Compound; Symmetry; Method; Average volume per atom [Å³/atom]
Tl2MnSiS4; P-1; r²SCAN+rVV10; 25
Ca8AuZn2; C2/m; r²SCAN; 31